Crystal; Space group; Case; Method; Remark; Result
reaction of MoO2Br2 with N2H4 to form MoO2(NH2NH)Br and HBr in the gas phase; -; -; ωB97X-D3(BJ); -; "Mo-N distance (new bond in the first product) 1.94 Å; Mo-N Mayer bond order (new bond in the first product) 1.23; Hirshfeld charge on the Mo in the first product 0.84 e; H-Br distance (new bond in the second product) 1.42 Å; H-Br Mayer bond order (new bond in the second product) 0.99"
gaseous Mo(NMe2)2⁻; -; quartet, anion of: bis(dimethylamido)molybdenum; ωB97X-D3(BJ); -; "Mo-N distance (center to ligand) 2.015 Å; N-Mo-N angle 159 degrees"
gaseous Mo(NtBu)2H⁺; -; singlet, cation of: bis(tert-butylimido)hydridomolybdenum; ωB97X-D3(BJ); -; "Mo-N distance (center to ligand) 1.691 Å; Mo-H distance (center to ligand) 1.667 Å; H-Mo-N angle 92 degrees; N-Mo-N angle 109 degrees"
gas-phase reaction MoOF4 + Si(NH2)(OSiH3)3 → MoO(NHSi(OSiH3)3)F3 + HF; -; "second reactant: a molecular model of an amino group on oxide; surface modeled: silicon oxynitride"; ωB97X-D3(BJ); the new group bends back onto the metal, which a surface may not allow; "Mo-N distance (new bond in the first product) 1.92 Å; Mo-N Mayer bond order (new bond in the first product) 1.11; Hirshfeld charge on the Mo in the first product 1.01 e"
gaseous Mo(NtBu)2(OiPr)2; -; -; PBE0-D3(BJ); -; "Mo-N distance (centre to ligand) 1.730 Å; Mo-O distance (centre to ligand) 1.887 Å; intrinsic atomic orbital charge on the central Mo 1.54 e; Bader charge on the central Mo 2.45 e"
aluminium; Fm-3m, No. 225; Mo_Al-N_i pair, 108 atoms in the defect-free supercell; DFT-r2SCAN; -; Mo-N distance (in the most stable configuration found) 4.29 Å
gaseous Mo(NtBu)2H(StBu); -; -; PBE0-D3(BJ); -; "Mo-N distance (centre to ligand) 1.721 Å; Mo-H distance (centre to ligand) 1.713 Å; Mo-S distance (centre to ligand) 2.327 Å; intrinsic atomic orbital charge on the central Mo 1.11 e; Bader charge on the central Mo 2.00 e"
transition state of the gas-phase ligand exchange Mo(N(CH3)2)4 + BH3 → MoH(N(CH3)2)3 + BH2N(CH3)2; -; singlet channel, step 2 out of 2; ωB97X-D3(BJ); -; "Mo-N distance (bond that the reaction breaks) 3.41 Å; Mo-N Mayer bond order (bond that the reaction breaks) 0.00; B-H distance (bond that the reaction breaks) 2.27 Å; B-H Mayer bond order (bond that the reaction breaks) 0.07; Mo-H distance (bond that the reaction forms) 1.71 Å; Mo-H Mayer bond order (bond that the reaction forms) 0.92"
reactant complex of the gas-phase reaction Mo(N(CH3)2)4 + HOSiH2OSiH2OH → Mo(OSiH2OSiH2OH)(N(CH3)2)3 + HN(CH3)2; -; "singlet; second reactant: a molecular model of a pair of neighbouring silanols; surface modeled: silica"; ωB97X-D3(BJ); -; "Mo-N distance (bond that the reaction breaks) 1.97 Å; Mo-N Mayer bond order (bond that the reaction breaks) 0.79; H-O distance (bond that the reaction breaks) 0.99 Å; H-O Mayer bond order (bond that the reaction breaks) 0.86; Mo-O distance (bond that the reaction forms) 3.69 Å; Mo-O Mayer bond order (bond that the reaction forms) 0.03"
the product complex of the gas-phase silylation Mo((CH3)3CN)2(N(CH3)2)2 + Si2H6 → Mo((CH3)3CN)2(N(CH3)2)(SiH3) + SiH3N(CH3)2; -; singlet; ωB97X-D3(BJ); -; "Mo-N distance (bond that the reaction breaks) 2.21 Å; Mo-N Mayer bond order (bond that the reaction breaks) 0.46; Si-Si distance (bond that the reaction breaks) 4.97 Å; Si-Si Mayer bond order (bond that the reaction breaks) 0.00; Mo-Si distance (bond that the reaction forms) 2.53 Å; Mo-Si Mayer bond order (bond that the reaction forms) 0.86"
the gas-phase reaction MoF6 + Si(NH2)(OSiH3)3 → Mo(NH2)F5 + SiF(OSiH3)3; -; "second reactant: a molecular model of an amino group on oxide; surface modeled: silicon oxynitride"; ωB97X-D3(BJ); -; "Mo-N distance (new bond in the first product) 1.91 Å; Mo-N Mayer bond order (new bond in the first product) 1.37; Hirshfeld charge on the Mo in the first product 1.07 e; Si-F distance (new bond in the second product) 1.58 Å; Si-F Mayer bond order (new bond in the second product) 1.22; Hirshfeld charge on the Si at the reaction site in the second product 0.63 e"